DFT results

tetragonal ordered Rb2K0.5Na0.5AuO [P4/mmm, no. 123], -4.5% biaxial strain in the (001) plane | DFT (r2SCAN) | theoretical E_g^dir 0.381 eV